DFT results

[DFT (r2SCAN)] BaLa2In2O7 (space group P42/mnm, No. 136): effective mass of conduction electrons within the a–b plane = 0.36 m_0, electron mass parallel to the c-axis = 0.73 m_0
[r2SCAN+rVV10] Sr3AsN (space group Pnma): electron effective mass along [010] = 0.36 m_0, me* along a = 0.62 m_0, electron mass parallel to the c-axis = 0.82 m_0